First-principles data

When the aqueous cleavage of the Si-F bond of Si(OSiH3)3-F (a cluster model of fluorinated SiO2) by water (helped by F⁻) (1 M etchant, 3 more waters treated explicitly, associative channel) is calculated with PBE0-D3(BJ)/SMD//B3LYP-D4 (remark: this method missed its lab check), the ΔG(separated reactants → reactant complex) at 25 °C is 27.0 kJ mol⁻¹, the relative Gibbs energy of TS1 (Si-O formation, 25 °C, separated reactants taken as zero) is 55.9 kJ mol⁻¹, the free energy of intermediate 1 (adduct) at 25 °C with respect to the separated reactants is 38.6 kJ mol⁻¹, the Gibbs energy ΔG at 25 °C of transition state 2 (2 hydrogen transfers) referenced to infinitely separated reactants is 45.9 kJ mol⁻¹, the G(INT2, adduct) − G(separated reactants) at 25 °C is 38.6 kJ mol⁻¹ and the G_rel of the 3rd TS (Si-F bond-breaking step, T = 25 °C, zero at isolated reactants) is 57.7 kJ mol⁻¹.

We ran ωB97M-V/SMD//B3LYP-D4 on the reaction Si(OH)3-SiH3 + OH⁻ (Si-Si cleavage, aqueous, Si cluster model) (1 further explicit water, etchant at 1 mol/L, associative path) (remark: this method missed its lab check; with so few waters the separated reactants lie too high, so the etchant seems too reactive) and found that its ΔG(separated reactants → reactant complex) at 25 °C is -30.1 kJ mol⁻¹, its ΔG_TS1 referenced to the separate reactants (Si–O bond making and H transfer, T = 25 °C) is 15.8 kJ mol⁻¹, its free energy of intermediate 1 (adduct) at 25 °C with respect to the separated reactants is -18.2 kJ mol⁻¹, its Gibbs free energy of TS2 (Si–Si bond cleavage) relative to the separated reactants at 25 °C is -16.9 kJ mol⁻¹, its Gibbs energy of the 2nd intermediate with respect to the infinitely separated reactants at 25 °C (bond ruptured, new group attached to the centre) is -54.3 kJ mol⁻¹ and its Gibbs free energy change at 25 °C from the isolated reactants to the third transition state (transfer of hydrogen) is -39.6 kJ mol⁻¹.